Computed values

When Ti$_{2}$AuAl$_{3}$ (R$\bar{3}$m, No. 166) is calculated with r2SCAN meta-GGA, the bare plasma frequency ω$_{pl}$ is 3.66 eV, the root-mean-square Fermi velocity is 3.40 ×10⁵ m/s, the electrical resistivity times electron MFP is 14.0 ×10⁻¹⁶ Ω m², the lowest plasma frequency ω$_{p}$ is 3.55 eV, the plasma frequency along the direction where it is highest is 3.88 eV and the resistivity × MFP along the best axis is 12.4 ×10⁻¹⁶ Ω m².
We ran r2SCAN+rVV10 on Cs₂RuCl₅F (I4mm, #107) and found that its mean Bader effective charge Q$_{B}$ of Cs is 0.88 e, its mean Bader effective charge Q$_{B}$ of Ru is 1.58 e, its mean Bader effective charge Q$_{B}$ of Cl is -0.54 e and its mean Bader effective charge Q$_{B}$ of F is -0.62 e.